First-principles data

At the transition-state theory on optB88-vdW//r2SCAN+rVV10 level, the reaction [C4H9S]* + Si(OH)(OtBu)3 → OH* + [C4H9S]Si(OtBu)3 (Si(OH)(OtBu)3 = tris(tert-butoxy)(hydroxy)silane) at a full inhibitor layer of butanethiol (bound by BuSH → C4H9S* + ½ H2; 6.1 per nm²), less one molecule per cell, on bare W(110) (1.48 nm² cell, gas at 10 Pa) (remark: not checked against measurements; a surface atom is drawn up, over an unknown barrier; an inhibitor lifts off the surface, over an unknown barrier; from a constrained structure, not a true saddle; the reference layer relaxed to a lower form; with estimated vibrations) shows a decadic logarithm of the rate coefficient in s⁻¹ for reaction out of the adsorbed state at 250 °C of -72.8.

At the transition-state theory on r2SCAN+rVV10 level, tetrakis(dimethylamido)hafnium adsorbed on a full inhibitor layer of 1,2,4-triazole (bound by triazole + OH* → C2H2N3* + H2O; 4.2 per nm²), less one molecule per cell, on amorphous HfO2 with 6.7 OH per nm² (1.19 nm² cell, gas at 10 Pa) (remark: not checked against measurements; one patch of a glass that a learned potential made; with estimated vibrations) shows a base-10 logarithm of the equilibrium fractional coverage of the intact adsorbate at 250 °C, without reactions of -9.4.

At the r2SCAN+rVV10 level, the reaction RuCpEt(CO)2 → Ru(C5H5)(CO)2* + Et* (RuCpEt(CO)2 = dicarbonyl(cyclopentadienyl)(ethyl)ruthenium) at a full inhibitor layer of acetylacetone (enol) (bound by Hacac → C5H7O2* + ½ H2; 3.4 per nm²) on bare TiN(100) (1.78 nm² cell) (remark: not checked against measurements; from a constrained structure, not a true saddle; its electronic state is in doubt) shows an activation barrier relative to the adsorbed state of 4.88 eV.

According to optB88-vdW//r2SCAN+rVV10, the reaction Ru(dmpd)2 → C14H21Ru* + H* (by C-H scission; Ru(dmpd)2 = bis(2,4-dimethylpentadienyl)ruthenium) at a full inhibitor layer of butanethiol (bound by BuSH → C4H9S* + ½ H2; 6.1 per nm²) on clean Cu(111) surface (surface cell area 1.48 nm²) (remark: not checked against measurements; a surface atom is drawn up, over an unknown barrier; from a constrained structure, not a true saddle) has an energy of the transition state with respect to the separated reactants of 4.26 eV, an activation barrier relative to the adsorbed state of 4.87 eV and a TS energy on the inhibited surface relative to that on the uninhibited surface, each at its best site of 3.89 eV.

At the r2SCAN+rVV10 level, the reaction Hf(NMe2)4 → C8H23HfN4* + H* (by C-H scission; Hf(NMe2)4 = tetrakis(dimethylamido)hafnium) at a full inhibitor layer of octylphosphonic acid (bound by OctPO3H2 → PC8H18O3* + ½ H2; 5.7 per nm²), less one molecule per cell, on clean Ru(0001) surface (surface cell area 1.57 nm²) (remark: not checked against measurements; from a constrained structure, not a true saddle; the reference layer relaxed to a lower form) shows an energy of the transition state with respect to the separated reactants of 5.54 eV, an activation barrier relative to the adsorbed state of 6.28 eV and a TS energy on the inhibited surface relative to that on the uninhibited surface, each at its best site of 9.12 eV.

According to HSE06-D3(BJ)//r2SCAN+rVV10, the reaction O-[C10H23Si]* + MoO2Cl2 → O-MoOCl2(O[C10H23Si])* at a full inhibitor layer of (dimethylamino)dimethyl(octyl)silane (bound by SiMe2(nOct)(NMe2) + H* → SiC10H23* + C2H7N; 2.8 per nm²), less one molecule per cell, on amorphous SiO2 with 4.1 OH/nm² (surface cell area 1.45 nm²) (remark: not checked against measurements; one patch of a glass that a learned potential made; the reference layer relaxed to a lower form; the slab has a lower form) has an energy of the transition state with respect to the separated reactants of 1.12 eV, an activation barrier relative to the adsorbed state of 1.89 eV and a final-state energy with products adsorbed, relative to reactants at infinite separation of -0.35 eV.

At the transition-state theory on rev-vdW-DF2//r2SCAN+rVV10 level, the reaction Ru(tmm)(CO)3 → Ru(tmm)(CO)2* + CO (Ru(tmm)(CO)3 = tricarbonyl(trimethylenemethane)ruthenium) at a full inhibitor layer of butanethiol (bound by BuSH + OH* → C4H9S* + H2O; 4.1 per nm²) on native oxide of molybdenum, modeled as amorphous MoO3 with 4.1 OH per nm² (1.46 nm² surface unit cell, gas-phase pressure of 10 Pa) (remark: not checked against measurements; an unconfirmed saddle; one patch of a glass that a learned potential made; the separated products may be too high; with estimated vibrations) shows a log10 of the net rate per site in s⁻¹ at 150 °C, ignoring competing reactions of -26.0, a log10 of the net rate per site in s⁻¹ at 250 °C, ignoring competing reactions of -21.0 and a log10 of the net rate per site in s⁻¹ at 350 °C, ignoring competing reactions of -17.5.

According to optB88-vdW//r2SCAN+rVV10, the reaction Ru(PhEt)(Et-chd·H)* + H2 → RuH(PhEt)* + Et-chd·H2 on hydroxylated monoclinic ZrO2(-111), with 4.5 bridging OH per nm², carrying the product of O-H* + Ru(PhEt)(Et-chd) → O-Ru(PhEt)(Et-chd·H)* (surface cell area 1.33 nm²) (remark: not checked against measurements) has a final-state energy with products adsorbed, relative to reactants at infinite separation of -0.29 eV, an overall reaction energy, separated reactants to separated products of 0.10 eV and a desorption energy of the gaseous by-product of 0.39 eV.